{"compound": "triclinic CsKH2O2", "space_group": "P1", "method": "HSE", "remark": "doubtful: it includes the strain energy of another functional's geometry", "alloy formation enthalpy from the Cmc21 parent compounds CsHO and KHO [meV per atom]": 22.10}